- monoclinic ZrO2 (P21/c): AM05 (remark: doubtful: it includes the strain energy of another functional's geometry) relative energy (fluorite-type polymorph taken as zero) -56.86 meV atom⁻¹